Computed values

amorphous GaZnO_x (Ga/Zn = 5/1), Ga atom (bonded to 4 O at 1.79 to 1.89 Å) (the lower in coupling of 2 such), undefected host, quenched structure no. 8
functional: r2SCAN
remark: such values missed their lab check; a learned potential made the glass; the sign means little, as η is near 1
C_Q(⁷¹Ga): -19.7 MHz
quadrupolar asymmetry parameter ηQ: 0.92

amorphous InGaO_x (In/Ga = 1/2), Ga atom (bonded to 4 O; 3.87 Å from the defect) at interstitial H (charge -1; as H on metal; nearest metals Ga at 1.6 Å, Ga at 2.0 Å, Ga at 2.9 Å, Ga at 3.0 Å and In at 3.1 Å)
functional: HSE06 on r2SCAN geometries
remark: such values missed their lab check; a learned potential made the glass; usually not the lowest form at this charge
C_Q(⁷¹Ga): -4.5 MHz

amorphous InGaO_x (In/Ga = 1/5), Ga atom (bonded to 4 O; 3.49 Å from the defect) at interstitial H (charge -1; as a hydroxyl; nearest metals Ga at 2.4 Å, In at 2.6 Å, Ga at 2.6 Å, Ga at 2.9 Å and In at 3.2 Å)
functional: HSE06 on r2SCAN geometries
remark: such values missed their lab check; a learned potential made the glass; metals trap two of the electrons, and in HSE06 such forms are almost never as stable as charge +1; includes a lasting rearrangement of the glass; the sign means little, as η is near 1
C_Q(⁷¹Ga): 12.3 MHz

non-crystalline Ga2O3, Ga atom (bonded to 4 O; 1.76 Å from the defect) at an O vacancy (charge +2; the missing O was bonded to 3 Ga; nearest metals Ga at 1.7 Å, Ga at 2.0 Å, Ga at 2.8 Å, Ga at 3.3 Å and Ga at 3.3 Å)
functional: r2SCAN
remark: such values missed their lab check; a learned potential made the glass; includes a lasting rearrangement of the glass; the sign means little, as η is near 1
C_Q(⁷¹Ga): 15.1 MHz
quadrupolar asymmetry parameter ηQ: 0.90

amorphous GaZnO_x (Ga/Zn = 2/1), Ga atom (bonded to 4 O; 3.26 Å from the defect) at interstitial H (charge -1; as H on metal; nearest metals Ga at 1.6 Å, Zn at 1.8 Å, Ga at 2.9 Å, Ga at 3.2 Å and Zn at 3.2 Å)
functional: r2SCAN
remark: such values missed their lab check; a learned potential made the glass; usually not the lowest form at this charge
C_Q(⁷¹Ga): 9.7 MHz
quadrupolar asymmetry parameter ηQ: 0.05